Simulation summary

Task: estimate the MACE-MPA-0 (machine-learned potential) result for cubic strontium difluoride (+1.5% biaxial strain in the (001) plane, other dimensions held).
Answer: energy relative to the unstrained structure 3.571 meV/atom and mean in-plane stress (negative in compression) 2.171 GPa

Q: What does PET-OMat-S (machine-learned potential) give for NiCuZn2 (space group Pmmm) (+2.4% biaxial strain in the (010) plane)?
A: The energy relative to the unstrained structure is 2.859 meV/atom and the mean in-plane stress (negative in compression) is 1.304 GPa.

Task: estimate the DFT-r2SCAN result for 4H-carborundum (+4.5% biaxial strain in the (0001) plane).
Answer: energy relative to the unstrained structure 73.00 meV/atom and mean in-plane stress (negative in compression) 22.90 GPa

Task: estimate the PBE+D3(BJ) result for wurtzite ZnO (space group P63mc) (+0.75% biaxial strain in the (0001) plane).
Answer: energy relative to the unstrained structure 0.750 meV/atom and mean in-plane stress (negative in compression) 1.520 GPa